First-principles data

According to MACE-MPA-0 (machine-learned potential), tetragonal Ag2AlInTe4 (I-4) (superlattice, 1/1 stacking) has an enthalpy of formation of -0.36 eV/atom.